When a surface Si atom (bonded to 3 Si, and to F of the adsorbate; 0.3 Å above the adsorbate-free surface's top heavy atom) beside reacted HF (split into F (on Si) and H (on Si)) on clean silicon (111) surface with its 2×2 adatom–rest-atom reconstruction (surface coverage 0.65 nm⁻²) is calculated with HSE06 ΔSCF on r2SCAN+rVV10 geometries (remark: the real surface's full reconstruction is left out; other products may be lower), the Si 2p3/2 core ionization energy (relative to the vacuum level of the surface with no adsorbate, calibrated using one experimental peak) is 105.64 eV and the Si 2p3/2 relative binding energy (substrate line set to zero) is 1.54 eV.
We ran LAK on r2SCAN geometries on a Zn atom (bonded to 4 O; 3.90 Å from the defect) at interstitial H (charge -1; as a hydroxyl; nearest metals Zn at 2.5 Å, Ga at 2.5 Å, Zn at 2.6 Å, Zn at 2.7 Å and Zn at 3.0 Å) in non-crystalline Ga-Zn oxide of metal composition Ga:Zn = 1:2 (remark: such values missed their lab check; a learned potential made the glass; metals trap two of the electrons, and in HSE06 such forms are almost never as stable as charge +1; includes a lasting rearrangement of the glass) and found that its C_Q(⁶⁷Zn) is 29.5 MHz.
When an In atom (bonded to 5 O at 2.06 to 2.24 Å) in non-crystalline In-Zn oxide of metal composition In:Zn = 2:1 (quenched sample no. 3, free of defects) is calculated with HSE06 on r2SCAN geometries (remark: such values missed their lab check, which had only other elements; a learned potential made the glass; the sign means little, as η is near 1), the nuclear quadrupole interaction constant C_Q(¹¹⁵In) is 101 MHz.
When an I atom (bonded to Cu of the surface) of reacted SiH2I2 (split into H2ISi (on Cu and O) and I (on Cu)) on pristine Cu$_2$O(111) (surface coverage 0.81 nm⁻²) is calculated with r2SCAN+rVV10 (remark: another termination may be more stable; the surface is metastable, as it has a lower form; includes a rearrangement of the slab; other products may be lower), the bond length between adsorbate I and surface Cu is 2.41 Å and the vertical distance above the highest heavy atom of the adsorbate-free surface is 1.7 Å.
We ran PBEsol on P42/nmc tetragonal ZrO$_2$, Lu on 6.25% of cation sites, compensating O vacancies on 1.56% of O sites (ε$_{xx}$ = ε$_{yy}$ = -2% referred to the polar phase's (111) plane, this phase's own lowest-energy orientation, one SQS realization, Zr$_{30}$Lu$_2$O$_{63}$) (remark: the same calculation in r2SCAN+rVV10 missed its lab check) and found that its film energy relative to the polar orthorhombic phase (Pca2_1) film is -13.1 meV per formula unit.
We ran HISS on a Si dangling bond (backed by two Si and one Ge) near the interface of SiO2 on Si0.75Ge0.25(110) strained to Si (0.8 Å into the Si0.75Ge0.25 from interface 2, total charge +1, reaction: Si-H + H in a bond of the channel → bare Si + H2) (remark: one path at one site in one model; an end point may not be fully relaxed; more than one step, with one saddle converged; the same calculation in HSE06 missed its lab check) and found that its relative TS energy (reference: neutral dangling bond alone + H$_2$ gas + hole at E$_v$ of Si$_{0.75}$Ge$_{0.25}$) is 0.66 eV.
When the etch step CHF3(g) → CHF2 (on 1 O and 2 Sr) + F (on 4 Sr and 1 Ti), with the surface's Ti-O, Sr-O and Sr-O parted (CHF3 breaking its C-F bond) on bare tetragonal SrTiO3(001), SrO-ended (1.21 nm² cell) is calculated with rev-vdW-DF2//r2SCAN+rVV10 (remark: not checked against measurements), the ΔE$_{rxn}$ (separated reactants → product) is -3.04 eV.
When Ta ad-cluster of 3 atoms on Pt(111) is calculated with r2SCAN+rVV10 (remark: this method missed its lab check; reactions weren't searched for, so a lower one may exist), the relative energy of the surface-bond-cleaving geometry versus the lowest-lying intact geometry is -4.02 eV.